Simulation summary

Compound, System, Theory, Remark, Result
Nb2CAs MAX phase, r2SCAN lattice parameters and atomic positions, PBEsol + Boltzmann transport with a constant mean free path, the same calculation in r2SCAN missed its lab check, "ordinary R_H at 295 K (H ∥ a, low-field limit, negative if electron-like) -0.409 ×10⁻¹⁰ m³/C; ordinary Hall coefficient R_0 in the low-field limit (T = 295 K, H ∥ c, negative for electrons) -2.10 ×10⁻¹⁰ m³/C; ordinary R_H at 295 K (low-field limit, directional average, negative if electron-like) -0.973 ×10⁻¹⁰ m³/C"
SiO2 on Si0.75Ge0.25(001) strained to Si, "Si dangling bond (backed by two Si and one Ge, a model of the Pb1 centre) near the interface, 1.0 Å into the Si0.75Ge0.25 from interface 1, total charge 0, reaction: Si• + H2 → Si-H + H", HISS, one path at one site in one model; the same calculation in HSE06 missed its lab check, initial-state energy relative to the isolated neutral dangling bond and gas-phase H2 0.12 eV; ΔE_TS vs. DB⁰ + H2(g) 1.32 eV; E_FS relative to neutral DB + H2(g) 1.15 eV; reaction energy for infinitely separated reactants and products 1.13 eV
3-atom gold cluster on the (111) surface of rhodium, prior to any reaction with the substrate, PBEsol, the same calculation in r2SCAN+rVV10 missed its lab check, energy of the heaped or upright form less the flat-lying form 0.93 eV
"H-covered 4H-SiC(000-1) with bilayer steps, apart from the reacting sites", "reaction H2O(g) → OH* + H* (dissociative adsorption; OH goes to the Si atom and H to the C atom) at an atom of a step's edge and the lower terrace's nearest (bare Si and bare C), periodic surface cell, 2.62 nm²", RPBE//r2SCAN+rVV10, not checked against measurements, ΔE_rxn from the separated reactants to the product -3.81 eV
amorphous InGaZnO4 (a-InGaZnO4), "O atom (bonded to 1 In, 1 Ga and 1 Zn at 1.83 to 2.25 Å), quenched sample no. 5, free of defects", r2SCAN with semicore states, such values missed their lab check; a learned potential made the glass, electric quadrupole coupling constant C_Q of the O-17 nucleus 5.85 MHz
Mo(N(CH3)2)4 adsorbed on Mo(110) precovered with 4.6 O per nm², cell cross-section 1.75 nm^2, rev-vdW-DF2, this method missed its lab check on clean surfaces, energy of adsorption (negative = exothermic) -3.59 eV
amorphous InGaO_x (In/Ga = 1/2), "O atom (bonded to 2 In and 1 Ga at 1.91 to 2.23 Å), quenched sample no. 1, free of defects", HSE06 on r2SCAN geometries, such values missed their lab check; a learned potential made the glass, electric quadrupole coupling constant C_Q of the O-17 nucleus 5.16 MHz
GaN, "V_N-V_Ga pair, μ_tot(q = +1) = 1 μB, μ_tot(q = 0) = 0 μB", HSE06, -, transition level ε(1+/0) measured from the VBM 1.23 eV; transition level ε(1+/0) measured down from the CBM 1.98 eV